[r2SCAN+rVV10] Fe₃Ge (Pm3̄m, #221), Li_Ge center, 1 in 8 (remark: doubtful): net spin magnetization integrated over the cell = 60.46 μ_B
[DSH] Rb2B2Se7 (P-1): calculated largest spacing between adjacent energy levels near the Fermi level = 3.716 eV, calculated HOMO-LUMO gap = 3.716 eV
[WC] MnRhTe(110) (F4̄3m, #216), 6.4 Å film: magnetization M = 1.34 μ_B/atom
[DFT-LDA] MnNiSn(110) (F4̄3m, #216), 4.1 Å film: calculated band gap = 0.00 eV
[DFT (r2SCAN)] ordered Sr₀.₅Ca₀.₅SO₄ (P3̄m1, #164): lattice constant a = 5.276 Å, lattice parameter c = 7.377 Å
[PBEsol+DMFT] CoCuAl (P2₁/m, #11): max. long-lived d moment (PM state) = 0.895 μ_B, largest instantaneous d-shell moment m_inst = 1.566 μ_B
[hybrid DFT (HSE06)] HfW₂MoSi₇As (Cmmm, #65), far pair (remark: doubtful: it includes the strain energy of another functional's geometry): pair binding energy (negative = bound) = 0.117 eV
[DFT (r2SCAN)] BaCoTe₂O₈(100) (C2/m, #12), 8.4 Å film: magnetization M = 0.25 μ_B/atom
[HSE06+D3(BJ)] ordered PtS₀.₅Se₁.₂₅Te₀.₂₅ (P3m1, #156): density of states within about 0.4 eV of the Fermi energy = 0.191 states/eV per atom
[optB88-vdW] Ti2CuH2 (I4/mmm), (100) surface, 6.2 Å film (remark: doubtful: it includes the strain energy of another functional's geometry): specific surface energy = 1.87 J m⁻²
[hybrid DFT (HSE06)] MgCdZnTe3 (Imm2), (010) surface, 11.2 Å film: ionization potential = 5.90 eV
[LDA+U] O3-NaCoO₂ (R3̄m, #166): calculated Eg (direct) = 2.066 eV